First-principles data

r²SCAN gives a scandium-for-indium substitution in Al2InBN4 (P-42m) (1 in 8) a substitution energy of -3.16 eV.